DFT results

PBE run on NdCr4C [Cmmm] finished: volume = 13.7 Å³/atom
PBEsol run on BiAs [P63/mmc] finished: volume = 26.7 Å³/atom